Relaxed structures from a DFT study of interstitial V at the 90° Shockley partial in Si (Fd-3m)

They can include metastable forms and reference structures, such as a clean host or a free molecule. Learned potentials proposed many of the starting structures, and made any amorphous part.

The host after the guest has left (Si576), relaxed in r2SCAN:
576
Lattice="18.8433 -18.9121 -0.0004 21.0148 18.9121 -0.0003 0 0 15.3992" pbc="T T T"
Si 16.461 -12.994 0.042
Si 23.085 -13.002 0.047
Si 18.674 -12.211 0.039
Si 25.258 -12.17 0.042
Si 11.927 -9.852 0.027
Si 18.632 -9.852 0.002
Si 14.165 -9.052 -0.002
Si 7.473 -6.66 0.046
Si 9.703 -5.788 0.045
Si 30.713 3.369 0.043
Si 30.713 5.788 0.034
Si 32.948 6.659 0.04
Si 28.496 9.854 0.026
Si 21.753 12.201 0.029
Si 17.331 13.005 0.022
Si 23.969 12.988 0.039
Si 21.012 -16.161 0.095
Si 16.564 -15.353 0.079
Si 9.693 -3.373 0.067
Si 31.73 -2.859 0.064
Si 5.065 -2.755 0.101
Si 37.918 -0.4 0.148
Si 35.368 2.76 0.085
Si 8.654 2.895 0.129
Si 4.345 3.559 0.1
Si 23.87 15.348 0.08
Si 17.225 15.358 0.062
Si 19.407 16.156 0.076
Si 2.486 0.394 0.18
Si 35.645 0.395 0.181
Si 4.742 -0.399 0.254
Si 31.248 -0.582 0.413
Si 9.097 0.617 0.533
Si 28.977 -0.62 1.318
Si 11.366 0.63 1.431
Si 15.726 -0.394 1.713
Si 30.715 -6.759 1.829
Si 26.402 -3.602 1.828
Si 13.139 -3.474 1.831
Si 28.61 -2.895 1.767
Si 15.435 -2.741 1.834
Si 22.333 -0.398 1.833
Si 17.981 0.396 1.794
Si 24.564 0.404 1.841
Si 18.286 2.744 1.83
Si 11.782 2.912 1.788
Si 20.527 3.545 1.847
Si 27.26 3.479 1.831
Si 13.996 3.601 1.809
Si 14.055 5.941 1.843
Si 21.943 -9.855 1.924
Si 15.291 -9.842 1.927
Si 28.522 -9.809 1.874
Si 17.521 -9.061 1.921
Si 24.138 -9.05 1.917
Si 17.545 -6.698 1.885
Si 24.15 -6.708 1.882
Si 32.899 -5.967 1.934
Si 13.078 -5.855 1.882
Si 19.775 -5.911 1.883
Si 26.354 -5.939 1.859
Si 19.871 -3.553 1.854
Si 22.1 -2.752 1.856
Si 24.956 2.741 1.856
Si 20.635 5.903 1.875
Si 27.336 5.857 1.881
Si 29.595 6.625 1.949
Si 16.261 6.709 1.863
Si 22.872 6.686 1.884
Si 9.691 6.79 1.866
Si 22.901 9.05 1.916
Si 16.276 9.056 1.89
Si 11.895 9.83 1.851
Si 18.477 9.85 1.91
Si 25.134 9.831 1.921
Si 18.435 12.205 1.942
Si 17.702 -16.149 2.007
Si 19.898 -15.357 2.01
Si 13.094 -13.018 1.968
Si 19.79 -13.001 1.968
Si 15.32 -12.212 1.959
Si 21.987 -12.207 1.965
Si 10.812 -9.027 1.953
Si 10.822 -6.622 1.958
Si 6.316 -5.892 1.976
Si 32.828 -3.635 1.977
Si 6.243 -3.52 2.014
Si 34.967 -2.759 1.994
Si 8.463 -2.652 2.027
Si 31.957 2.662 1.993
Si 5.445 2.761 2.034
Si 34.182 3.523 1.993
Si 7.573 3.655 2.041
Si 7.513 5.985 1.972
Si 29.609 9.03 1.952
Si 25.107 12.204 1.957
Si 20.636 12.993 1.957
Si 20.529 15.35 1.994
Si 22.728 16.141 2.009
Si 1.403 -0.41 2.088
Si 34.591 -0.413 2.139
Si 39.004 0.4 2.067
Si 5.814 0.415 2.201
Si 32.298 0.315 2.282
Si 8.091 -0.315 2.389
Si 12.373 -0.303 3.432
Si 28.028 0.312 3.379
Si 14.667 0.41 3.616
Si 29.637 -3.738 3.711
Si 12.018 -2.645 3.747
Si 19.058 -0.402 3.73
Si 25.741 -0.406 3.67
Si 28.401 2.648 3.732
Si 15.002 2.755 3.73
Si 10.778 3.756 3.74
Si 18.638 -9.846 3.849
Si 25.226 -9.831 3.844
Si 20.852 -9.054 3.844
Si 27.421 -9.054 3.797
Si 14.168 -9.049 3.848
Si 14.191 -6.668 3.811
Si 20.876 -6.697 3.809
Si 27.419 -6.734 3.783
Si 29.633 -6.043 3.758
Si 16.443 -5.904 3.805
Si 23.09 -5.896 3.803
Si 16.537 -3.541 3.766
Si 23.188 -3.54 3.773
Si 18.795 -2.754 3.775
Si 25.409 -2.75 3.751
Si 21.305 0.405 3.764
Si 21.607 2.754 3.777
Si 17.228 3.541 3.76
Si 23.87 3.543 3.789
Si 17.327 5.9 3.789
Si 23.973 5.904 3.814
Si 10.784 6.06 3.779
Si 19.547 6.69 3.807
Si 26.227 6.671 3.813
Si 12.998 6.753 3.769
Si 19.572 9.05 3.834
Si 12.994 9.076 3.781
Si 26.256 9.05 3.849
Si 15.196 9.839 3.82
Si 21.791 9.834 3.849
Si 21.017 -16.158 3.94
Si 16.564 -15.351 3.922
Si 16.462 -12.991 3.887
Si 23.089 -12.998 3.895
Si 18.676 -12.205 3.886
Si 25.26 -12.164 3.89
Si 11.93 -9.849 3.876
Si 7.472 -6.659 3.896
Si 9.701 -5.788 3.894
Si 9.691 -3.373 3.917
Si 31.771 -2.888 3.93
Si 5.064 -2.756 3.949
Si 35.367 2.758 3.924
Si 30.734 3.38 3.889
Si 4.348 3.562 3.947
Si 30.723 5.795 3.882
Si 32.953 6.664 3.887
Si 28.494 9.855 3.876
Si 15.16 12.171 3.851
Si 21.753 12.196 3.879
Si 17.336 12.999 3.871
Si 23.969 12.982 3.889
Si 23.869 15.344 3.928
Si 17.236 15.352 3.91
Si 19.415 16.154 3.923
Si 37.945 -0.399 3.999
Si 2.49 0.396 4.014
Si 35.685 0.398 4.035
Si 8.651 2.894 3.979
Si 4.743 -0.4 4.095
Si 31.329 -0.608 4.297
Si 9.089 0.616 4.384
Si 29.071 -0.611 5.234
Si 11.355 0.629 5.282
Si 28.646 -2.888 5.618
Si 15.749 -0.393 5.569
Si 24.707 0.394 5.644
Si 11.779 2.91 5.639
Si 28.519 -9.797 5.72
Si 30.729 -6.775 5.698
Si 17.557 -6.691 5.732
Si 24.162 -6.697 5.73
Si 13.081 -5.852 5.73
Si 19.789 -5.902 5.73
Si 26.368 -5.927 5.705
Si 26.433 -3.589 5.675
Si 13.142 -3.471 5.68
Si 19.894 -3.543 5.698
Si 15.44 -2.738 5.683
Si 22.132 -2.74 5.697
Si 22.435 -0.393 5.661
Si 18.017 0.394 5.656
Si 18.296 2.744 5.687
Si 24.992 2.74 5.702
Si 20.539 3.537 5.715
Si 27.29 3.48 5.674
Si 13.991 3.606 5.658
Si 14.051 5.948 5.693
Si 20.64 5.898 5.734
Si 27.35 5.858 5.728
Si 16.259 6.71 5.717
Si 9.688 6.799 5.714
Si 16.276 9.055 5.748
Si 11.899 9.82 5.709
Si 17.712 -16.143 5.849
Si 13.104 -13.01 5.814
Si 19.796 -12.995 5.815
Si 15.33 -12.205 5.807
Si 21.992 -12.201 5.812
Si 15.298 -9.835 5.775
Si 21.95 -9.847 5.772
Si 17.529 -9.054 5.769
Si 10.816 -9.022 5.801
Si 24.145 -9.041 5.764
Si 10.824 -6.619 5.807
Si 32.916 -5.99 5.786
Si 6.314 -5.891 5.826
Si 32.867 -3.664 5.831
Si 34.994 -2.764 5.847
Si 31.981 2.665 5.838
Si 34.2 3.531 5.838
Si 7.511 5.988 5.821
Si 29.605 6.633 5.796
Si 22.878 6.677 5.754
Si 22.903 9.045 5.776
Si 29.613 9.036 5.8
Si 18.477 9.849 5.76
Si 25.134 9.83 5.784
Si 18.438 12.203 5.792
Si 25.105 12.204 5.814
Si 20.638 12.992 5.806
Si 20.533 15.348 5.843
Si 19.906 -15.351 5.855
Si 6.24 -3.519 5.864
Si 8.46 -2.652 5.877
Si 1.431 -0.407 5.929
Si 39.05 0.409 5.903
Si 5.442 2.763 5.883
Si 7.57 3.656 5.891
Si 22.731 16.141 5.857
Si 34.648 -0.412 5.989
Si 32.374 0.323 6.134
Si 5.802 0.415 6.051
Si 8.082 -0.314 6.241
Si 12.368 -0.303 7.275
Si 28.109 0.33 7.27
Si 25.822 -0.407 7.543
Si 14.659 0.412 7.454
Si 27.422 -9.046 7.648
Si 27.421 -6.724 7.636
Si 29.636 -6.032 7.615
Si 29.649 -3.724 7.574
Si 16.548 -3.535 7.61
Si 23.204 -3.532 7.62
Si 18.81 -2.75 7.618
Si 25.43 -2.744 7.599
Si 12.018 -2.644 7.594
Si 19.129 -0.403 7.583
Si 21.419 0.386 7.627
Si 21.646 2.741 7.637
Si 28.44 2.666 7.579
Si 14.997 2.756 7.575
Si 17.221 3.543 7.607
Si 10.776 3.759 7.588
Si 17.324 5.901 7.639
Si 10.782 6.064 7.626
Si 12.997 6.753 7.625
Si 12.995 9.077 7.642
Si 16.476 -12.981 7.734
Si 23.088 -12.997 7.744
Si 18.687 -12.198 7.733
Si 25.259 -12.162 7.739
Si 11.937 -9.839 7.723
Si 18.645 -9.839 7.697
Si 25.227 -9.828 7.693
Si 14.175 -9.041 7.695
Si 20.859 -9.049 7.692
Si 7.472 -6.657 7.745
Si 14.197 -6.661 7.658
Si 20.885 -6.691 7.657
Si 16.451 -5.898 7.651
Si 23.1 -5.889 7.651
Si 9.702 -5.786 7.743
Si 30.766 3.401 7.731
Si 23.923 3.501 7.664
Si 30.739 5.812 7.727
Si 23.997 5.875 7.676
Si 26.251 6.645 7.677
Si 19.542 6.696 7.655
Si 32.968 6.677 7.734
Si 26.265 9.034 7.705
Si 19.57 9.055 7.685
Si 15.195 9.844 7.679
Si 21.788 9.841 7.699
Si 28.497 9.858 7.725
Si 15.162 12.178 7.719
Si 21.751 12.203 7.731
Si 17.342 12.995 7.723
Si 23.967 12.989 7.741
Si 21.013 -16.157 7.792
Si 16.586 -15.34 7.767
Si 9.69 -3.371 7.766
Si 31.805 -2.911 7.767
Si 5.063 -2.754 7.801
Si 38.005 -0.394 7.83
Si 35.781 0.42 7.848
Si 35.397 2.771 7.765
Si 8.65 2.895 7.828
Si 4.345 3.563 7.798
Si 17.246 15.344 7.766
Si 23.868 15.35 7.78
Si 19.424 16.154 7.775
Si 2.481 0.396 7.876
Si 4.737 -0.398 7.953
Si 31.441 -0.623 8.115
Si 9.088 0.616 8.233
Si 29.232 -0.601 9.067
Si 11.356 0.63 9.13
Si 15.741 -0.392 9.397
Si 26.421 -3.567 9.542
Si 13.144 -3.469 9.526
Si 19.895 -3.541 9.543
Si 28.64 -2.85 9.472
Si 15.443 -2.737 9.526
Si 22.136 -2.748 9.546
Si 18.004 0.395 9.469
Si 18.292 2.744 9.525
Si 11.777 2.911 9.487
Si 20.534 3.542 9.546
Si 13.991 3.602 9.507
Si 14.052 5.942 9.544
Si 15.306 -9.824 9.623
Si 21.948 -9.849 9.622
Si 28.52 -9.797 9.568
Si 17.534 -9.049 9.616
Si 24.145 -9.04 9.613
Si 30.722 -6.757 9.561
Si 17.559 -6.686 9.579
Si 24.162 -6.696 9.581
Si 19.79 -5.902 9.576
Si 26.368 -5.912 9.558
Si 13.084 -5.849 9.578
Si 22.541 -0.41 9.559
Si 24.895 0.333 9.612
Si 25.06 2.699 9.594
Si 27.366 3.429 9.561
Si 27.381 5.827 9.599
Si 20.638 5.902 9.575
Si 29.624 6.644 9.646
Si 16.258 6.709 9.568
Si 22.875 6.684 9.589
Si 9.688 6.799 9.562
Si 22.903 9.049 9.618
Si 29.618 9.043 9.647
Si 16.277 9.054 9.601
Si 11.896 9.833 9.566
Si 25.134 9.835 9.627
Si 18.476 9.852 9.613
Si 18.437 12.206 9.649
Si 17.705 -16.144 9.707
Si 19.901 -15.353 9.71
Si 13.127 -12.986 9.661
Si 19.793 -12.997 9.667
Si 15.347 -12.192 9.654
Si 21.99 -12.203 9.663
Si 10.823 -9.016 9.65
Si 10.827 -6.614 9.655
Si 32.909 -5.965 9.651
Si 6.316 -5.891 9.676
Si 32.845 -3.632 9.711
Si 6.241 -3.519 9.714
Si 34.992 -2.765 9.694
Si 8.461 -2.651 9.727
Si 32.035 2.709 9.665
Si 5.442 2.763 9.734
Si 34.239 3.56 9.679
Si 7.571 3.657 9.741
Si 7.511 5.989 9.67
Si 25.106 12.207 9.661
Si 20.637 12.997 9.66
Si 20.532 15.354 9.7
Si 22.73 16.145 9.713
Si 1.414 -0.406 9.798
Si 34.775 -0.4 9.784
Si 39.022 0.406 9.783
Si 5.805 0.416 9.903
Si 32.575 0.385 9.868
Si 8.085 -0.314 10.091
Si 12.374 -0.303 11.122
Si 29.282 0.39 11.219
Si 14.667 0.409 11.298
Si 29.602 -3.677 11.436
Si 12.021 -2.645 11.443
Si 19.077 -0.402 11.395
Si 21.334 0.398 11.412
Si 28.65 2.691 11.443
Si 15 2.753 11.423
Si 10.776 3.759 11.438
Si 18.629 -9.855 11.548
Si 25.226 -9.828 11.543
Si 20.84 -9.074 11.543
Si 14.189 -9.025 11.546
Si 27.423 -9.047 11.494
Si 14.203 -6.651 11.508
Si 20.852 -6.724 11.508
Si 27.417 -6.726 11.484
Si 29.625 -5.998 11.475
Si 16.454 -5.894 11.5
Si 23.06 -5.946 11.506
Si 23.117 -3.608 11.48
Si 16.546 -3.533 11.457
Si 25.322 -2.882 11.493
Si 18.805 -2.752 11.462
Si 21.623 2.748 11.465
Si 17.224 3.54 11.451
Si 23.894 3.525 11.476
Si 17.326 5.898 11.487
Si 23.986 5.891 11.507
Si 10.781 6.064 11.475
Si 12.997 6.749 11.472
Si 19.543 6.694 11.501
Si 26.242 6.658 11.506
Si 26.263 9.043 11.545
Si 12.996 9.071 11.487
Si 19.571 9.053 11.533
Si 15.193 9.845 11.53
Si 21.788 9.841 11.545
Si 21.013 -16.158 11.644
Si 16.567 -15.35 11.626
Si 16.462 -12.991 11.589
Si 23.087 -12.997 11.595
Si 18.674 -12.212 11.587
Si 25.26 -12.162 11.589
Si 11.956 -9.81 11.575
Si 7.474 -6.658 11.595
Si 9.704 -5.788 11.593
Si 9.693 -3.372 11.616
Si 31.718 -2.781 11.596
Si 35.372 2.765 11.631
Si 30.871 3.513 11.582
Si 4.346 3.562 11.648
Si 30.794 5.885 11.576
Si 33.007 6.721 11.586
Si 28.498 9.855 11.575
Si 15.157 12.181 11.569
Si 21.753 12.203 11.58
Si 17.335 13.004 11.577
Si 23.968 12.989 11.59
Si 23.869 15.35 11.632
Si 17.237 15.358 11.62
Si 19.417 16.159 11.632
Si 5.065 -2.754 11.652
Si 25.736 -0.599 11.679
Si 31.445 -0.418 11.74
Si 37.952 -0.394 11.721
Si 2.484 0.397 11.731
Si 8.651 2.895 11.678
Si 4.74 -0.398 11.804
Si 35.698 0.407 11.761
Si 9.092 0.616 12.082
Si 27.906 -0.622 12.78
Si 11.361 0.629 12.978
Si 15.741 -0.394 13.249
Si 28.474 -2.868 13.293
Si 18.003 0.394 13.319
Si 11.78 2.911 13.336
Si 27.324 3.424 13.336
Si 28.518 -9.797 13.417
Si 30.72 -6.767 13.394
Si 17.545 -6.698 13.433
Si 24.116 -6.749 13.438
Si 26.322 -6.024 13.427
Si 13.082 -5.852 13.43
Si 19.774 -5.915 13.43
Si 26.336 -3.719 13.408
Si 19.864 -3.557 13.401
Si 13.143 -3.471 13.377
Si 22.089 -2.762 13.403
Si 15.442 -2.74 13.377
Si 22.293 -0.405 13.377
Si 24.507 0.376 13.395
Si 18.29 2.742 13.374
Si 24.987 2.705 13.387
Si 20.53 3.541 13.39
Si 13.993 3.6 13.356
Si 27.36 5.823 13.408
Si 14.054 5.94 13.392
Si 20.637 5.901 13.422
Si 16.26 6.707 13.416
Si 22.873 6.686 13.432
Si 9.688 6.798 13.412
Si 16.277 9.053 13.448
Si 11.896 9.825 13.408
Si 13.108 -13.002 13.521
Si 19.784 -13.008 13.518
Si 15.331 -12.205 13.512
Si 21.98 -12.22 13.515
Si 21.929 -9.872 13.475
Si 15.296 -9.836 13.478
Si 17.524 -9.06 13.47
Si 24.122 -9.079 13.469
Si 10.818 -9.022 13.503
Si 10.825 -6.619 13.507
Si 6.317 -5.892 13.526
Si 32.887 -5.933 13.476
Si 32.811 -3.586 13.512
Si 34.964 -2.75 13.544
Si 7.511 5.988 13.52
Si 29.612 6.629 13.492
Si 29.612 9.033 13.501
Si 22.902 9.051 13.465
Si 25.134 9.834 13.473
Si 18.476 9.852 13.461
Si 18.436 12.207 13.496
Si 25.107 12.207 13.509
Si 20.636 12.996 13.509
Si 20.531 15.352 13.549
Si 17.7 -16.149 13.56
Si 19.896 -15.361 13.561
Si 6.243 -3.519 13.564
Si 8.463 -2.651 13.577
Si 1.414 -0.408 13.648
Si 39.022 0.404 13.638
Si 31.985 2.705 13.555
Si 5.444 2.763 13.584
Si 34.208 3.54 13.552
Si 7.572 3.657 13.591
Si 22.729 16.143 13.563
Si 34.55 -0.409 13.673
Si 32.236 0.344 13.796
Si 5.809 0.416 13.754
Si 8.089 -0.314 13.941
Si 12.375 -0.304 14.974
Si 27.759 0.327 14.974
Si 29.583 -3.687 15.23
Si 14.668 0.408 15.151
Si 27.416 -6.758 15.346
Si 29.612 -6.008 15.289
Si 23.15 -3.561 15.332
Si 16.531 -3.543 15.314
Si 18.787 -2.758 15.323
Si 25.36 -2.778 15.31
Si 12.021 -2.645 15.294
Si 19.035 -0.404 15.274
Si 25.545 -0.416 15.306
Si 21.27 0.405 15.307
Si 28.361 2.634 15.294
Si 15 2.752 15.274
Si 21.61 2.75 15.317
Si 17.224 3.538 15.302
Si 23.884 3.53 15.316
Si 10.78 3.758 15.287
Si 17.326 5.896 15.336
Si 10.784 6.063 15.325
Si 26.24 6.65 15.344
Si 13 6.749 15.321
Si 12.996 9.071 15.333
Si 25.223 -9.839 15.397
Si 20.844 -9.065 15.395
Si 27.423 -9.071 15.355
Si 14.188 -6.671 15.361
Si 20.86 -6.709 15.362
Si 16.44 -5.907 15.353
Si 23.069 -5.914 15.358
Si 23.981 5.894 15.353
Si 19.543 6.693 15.35
Si 26.262 9.037 15.389
Si 19.571 9.053 15.381
Si 21.789 9.84 15.394
Si 15.19 9.856 15.368
Si 15.148 12.197 15.397
